DFT results

UCdO4 (space group Cmmm), (010) surface, 14.1 Å film by DFT-PBEsol → surface formation energy 0.31 J/m^2
InIr4Se8 (001) surface (space group F-43m), t_film = 5.3 Å by DFT-HSE06 (remark: doubtful: it includes the strain energy of another functional's geometry) → surface formation energy 0.55 J/m^2
Pt3Ge2Si2 (001) surface (space group C2/m), t_film = 14.9 Å by DFT-HSE06 (remark: doubtful: it includes the strain energy of another functional's geometry) → surface formation energy 1.33 J/m^2
GaPd2Sc (10-10) surface (space group P6_3/mmc), t_film = 11.1 Å by BEEF-vdW (remark: doubtful: it includes the strain energy of another functional's geometry) → surface formation energy 1.52 J/m^2
Cu6Ni (001) surface (space group C2/m), t_film = 7.5 Å by MEAM (force field) → surface formation energy 1.44 J/m^2
FeTi4 (100) surface (space group I4/m), t_film = 14.1 Å by r²SCAN+rVV10 → surface formation energy 2.69 J/m^2
Ni2Fe3Mn2 (100) surface (space group C2/m), t_film = 9.9 Å by DFT-PBEsol (remark: not the ground state; doubtful) → surface formation energy 3.14 J/m^2
Ca3BaSe4 (110) surface (space group P4/mmm), t_film = 15.3 Å by DFT-r2SCAN → surface formation energy 0.30 J/m^2
AlGaZn2Zr2 (11-20) surface (space group P-6m2), t_film = 8.5 Å by rev-vdW-DF2 (remark: doubtful: it includes the strain energy of another functional's geometry) → surface formation energy 1.78 J/m^2
HgMgTe2 (110) surface (space group I-42d), t_film = 11.4 Å by r²SCAN+D3(BJ) → surface formation energy 0.37 J/m^2
Sn3Au2 (10-11) surface (space group R-3c), t_film = 8.8 Å by DFT-r2SCAN → surface formation energy 0.47 J/m^2
SnZn2Ag2 (100) surface (space group P4/mbm), t_film = 11.8 Å by PET-OMAD-S (machine-learned potential) → surface formation energy 0.71 J/m^2
AuCu2Zn (space group I-4m2), (100) surface, 9.4 Å film by DFT-HSE06 (remark: doubtful: it includes the strain energy of another functional's geometry) → surface formation energy 1.20 J/m^2
Ni3Ti3Ge2Si (10-10) surface (space group P-62m), t_film = 16.0 Å by DFT (LDA) (remark: doubtful: it includes the strain energy of another functional's geometry) → surface formation energy 2.68 J/m^2
Cu4Ag3 (11-20) surface (space group R-3m), t_film = 6.8 Å by WC (remark: doubtful: it includes the strain energy of another functional's geometry) → surface formation energy 1.50 J/m^2
Ca2In2Bi3 (space group C2/m), (100) surface, 8.1 Å film by PET-OMAD-S (machine-learned potential) (remark: doubtful) → surface formation energy 0.50 J/m^2
CSi7 (100) surface (space group C2/m), t_film = 11.2 Å by DFT-HSE06 (remark: doubtful: it includes the strain energy of another functional's geometry) → surface formation energy -0.58 J/m^2
Pt3Rh (11-20) surface (space group R-3m), t_film = 12.4 Å by SevenNet-l3i5 (machine-learned potential) → surface formation energy 1.43 J/m^2
ZnCu2Sr2O2S2 (100) surface (space group I4/mmm), t_film = 6.0 Å by DFT-PBEsol → surface formation energy 0.85 J/m^2
δ′-Ti2N (space group I41/amd), (101) surface, 14.9 Å film by DFT (LDA) (remark: doubtful: it includes the strain energy of another functional's geometry) → surface formation energy 2.82 J/m^2
TaCu5 (space group P4/mmm), (110) surface, 3.8 Å film by DFT-r2SCAN → surface formation energy 1.93 J/m^2
Al5PtCo4 (110) surface (space group P4/mmm), t_film = 5.9 Å by DFT-HSE06 (remark: doubtful: it includes the strain energy of another functional's geometry) → surface formation energy 1.47 J/m^2
SnCdPb3S5 (11-20) surface (space group R3m), t_film = 8.2 Å by DFT-PBEsol → surface formation energy 0.31 J/m^2
GaYGe (11-20) surface (space group P3m1), t_film = 10.3 Å by DFT-PBEsol (remark: doubtful: the cells may differ in a second way, such as a distortion that only some of them made, so their differences needn't come from the stated change) → surface formation energy 0.96 J/m^2
NiCo8Fe2Mn (010) surface (space group Cmm2), t_film = 10.5 Å by DFT-r2SCAN (remark: doubtful: it includes the strain energy of another functional's geometry) → surface formation energy 2.22 J/m^2
Co2NbB2 (010) surface (space group Cmc2_1), t_film = 4.7 Å by DFT-r2SCAN → surface formation energy 3.28 J/m^2
Ba2MgSn6 (space group P-3m1), (10-10) surface, 18.0 Å film by HISS (remark: doubtful: it includes the strain energy of another functional's geometry) → surface formation energy 0.38 J/m^2
InAgRbCl6 (100) surface (space group C2), t_film = 3.5 Å by DFT-HSE06 (remark: doubtful: it includes the strain energy of another functional's geometry) → surface formation energy 0.09 J/m^2
LiKO (001) surface (space group Cmce), t_film = 6.4 Å by WC (remark: doubtful: it includes the strain energy of another functional's geometry) → surface formation energy 0.85 J/m^2
Ni2LaMgAs2 (10-10) surface (space group P-3m1), t_film = 10.7 Å by DFT (LDA) (remark: doubtful: it includes the strain energy of another functional's geometry) → surface formation energy 1.65 J/m^2
Rh2Cu2Zn3 (space group R-3m), (0001) surface, 18.1 Å film by MACE-MPA-0 (machine-learned potential) → surface formation energy 1.29 J/m^2
NbMnCoGa (space group F-43m), (110) surface, 4.2 Å film by HISS (remark: doubtful: it includes the strain energy of another functional's geometry) → surface formation energy 1.01 J/m^2